Task: estimate the hybrid DFT (HSE06) result for CuMg2As2O8 (001) in P-1, #2 (6.2 Å film).
Answer: computed band gap 4.04 eV